Substitutional Sb on the Ge site at the (111) extrinsic stacking fault in Ge (Fd-3m) (charge state 0, with its electron or hole retained, as under heavy doping) was studied in HSE06 on r²SCAN geometries (VASP) (remark: not checked against measurements; the cell has little or no gap), where its segregation energy (on the site nearest the fault plane, negative if bound) equals -0.018 eV and its segregation energy (on the lowest site near the fault, negative if bound) equals -0.048 eV.